First-principles data

AgNb3S6 (space group P63/mcm)
functional: HSE
calculated band-gap energy: 0.00 eV

CaAs2I8 (space group P-1, #2)
functional: r2SCAN+rVV10
distance to the convex hull: 23 meV atom⁻¹
cohesive energy: 2.44 eV per atom
crystal density: 4.66 g/cm^3
ΔHf (incl. SOC): -0.615 eV per atom